First-principles data

We ran PBE0-D3(BJ) on the gas-phase reaction ZnMe(NHiPr) → ZnMe + NHiPr and found that its Zn-N bond length to the leaving ligand in the reactant is 1.806 Å, its total bond order to the leaving ligand (Wiberg-Mayer analysis) is 0.50, its relaxed force constant of the breaking bond is 333 N/m, its net Bader charge on the leaving group in the reactant is -0.55 e and its electronic bond dissociation energy without fragment relaxation is 331 kJ mol⁻¹.
We ran PBE0-D3(BJ) on the gas-phase reaction ZnH(hmds) → ZnH + hmds (hmds: bis(trimethylsilyl)amido) and found that its Zn-N bond length to the leaving ligand in the reactant is 1.823 Å, its total bond order to the leaving ligand (Wiberg-Mayer analysis) is 0.38, its relaxed force constant of the breaking bond is 311 N/m, its net Bader charge on the leaving group in the reactant is -0.56 e and its electronic bond dissociation energy without fragment relaxation is 400 kJ mol⁻¹.
When the gas-phase reaction Zn(NMe2)2 → Zn(NMe2) + NMe2 is calculated with PBE0-D3(BJ), the Zn-N bond length to the leaving ligand in the reactant is 1.789 Å, the total bond order to the leaving ligand (Wiberg-Mayer analysis) is 0.53, the relaxed force constant of the breaking bond is 369 N/m, the net Bader charge on the leaving group in the reactant is -0.53 e and the electronic bond dissociation energy without fragment relaxation is 291 kJ mol⁻¹.